With MS0, we obtain for HfTeH₂ in R3m a volume of 14 Å³ per atom.